DFT results

compound  case  functional  expectation value of S² at a separation of 2.4 Å
two-atom system of uncharged Ga and Pb in free space  lowest electronic state found, spin-unrestricted  scalar-relativistic r2SCAN  3.76